First-principles data

slab model of the orthorhombic Pca21 HfO2 (001) surface (free-standing, 6 cation layers), bulk P ∥ c, 1 HF/face taken up in a 26 Å² cell, P+ and P− faces as cut
functional: LDA on r2SCAN+rVV10 geometries
remark: not checked against measurements; the film left that phase as it relaxed, and what it became depends on the search; rough, as the bare film leaves this phase
ΔE_ads per HF vs. the bare slab (exothermic if negative): -2.483 eV